Q: What does r2SCAN+rVV10 give for the reaction O-SiH2(NEt2)* + H2O + H2O → O-SiH2(OH)* + HNEt2 + H2O (co-reactant's ligand exchange; following O-H* + SiH2(NEt2)2 → O-SiH2(NEt2)* + HNEt2; the grafted Si is bonded to one O of the surface) on SiO2(101) surface (α-cristobalite) bearing 4.9 OH/nm² as single silanols (1.63 nm² slab cell) (remark: not checked against measurements)?
A: The pre-reaction co-adsorption energy of both molecules, negative for binding is -1.14 eV, the reaction energy ΔE, separated reactants → separated products is -0.44 eV, the ΔE_rxn from the separated reactants to the separated products, at the most favourable site found is -0.49 eV, the E(adsorbed products) − E(separated reactants), before desorption is -1.21 eV and the total E_des of the two product gases is 0.77 eV.

Q: What does HSE06-D3(BJ)//r2SCAN+rVV10 give for the etch step (*Si)2Si(OH)2 + H2O(g) + H2O(g) → (*Si)Si(OH)3 + *SiH + H2O(g) (H2O breaking the Si-Si back bond, with a second H2O as the proton's relay; once the site has reacted with 1 H2O) on Si(100)-(2×1), with one H on each dimer atom (1.18 nm² cell) (remark: not checked against measurements)?
A: The E_coads of both molecules before reaction (negative if bound) is -1.01 eV, the overall reaction energy, separated reactants to separated products is -0.73 eV, the energy of the adsorbed products relative to the separated reactants, before desorption is -0.96 eV and the energy to desorb the gaseous product is 0.23 eV.

Q: What does RPBE//r2SCAN+rVV10 give for the etch step (*Ge)2(*GeH)SiF + HF(g) + H2O(g) → (*Ge)2SiF2 + *GeH2 + H2O(g) (HF breaking the Si-Ge dimer bond, with H2O as the proton's relay) on Si0.5Ge0.5(100) (2×1) reconstruction with one H on each atom of the dimers (Si site with initial d(Si–F) = 1.61 Å and d(Si–Ge) = 2.38, 2.39, 2.45 Å, 1.22 nm² supercell) (remark: not checked against measurements; one random arrangement of the alloy)?
A: The E_coads of both molecules before reaction (negative if bound) is -0.27 eV, the overall reaction energy, separated reactants to separated products is -0.87 eV, the energy of the adsorbed products relative to the separated reactants, before desorption is -0.82 eV and the energy to desorb the gaseous product is -0.05 eV.

Q: What does ωB97M-V//r2SCAN+rVV10 give for the etch step (*N)2(*NH)Si(NH2) + HF(g) + NH3(g) → (*N)(*NH)SiF(NH2) + *NH + NH3(g) (HF breaking the Si-N back bond (to *N), with NH3 as the proton's relay) on β-Si3N4(0001) with 6.0 NH2 and 6.0 NH per nm² (1.50 nm² cell) (remark: not checked against measurements)?
A: The E_coads of both molecules before reaction (negative if bound) is -1.07 eV.

Task: estimate the r2SCAN+rVV10 result for the etch step (*Ge)(*GeH)2GeF + HF(g) + HF(g) → (*Ge)(*GeH)GeF2 + *GeH2 + HF(g) (HF breaking the Ge-Ge chain bond, with a second HF as the proton's relay) on (110) surface of germanium with every outermost atom terminated by a single hydrogen atom (periodic slab with a lateral area of 1.36 nm²) (remark: not checked against measurements).
Answer: E_coads (both molecules before reaction, negative when bound) -0.92 eV, overall reaction energy (isolated reactants to isolated products) 0.39 eV, reaction energy ΔE_r (free reactants to adsorbed products, desorption excluded) 0.00 eV and E_des of the gaseous product 0.39 eV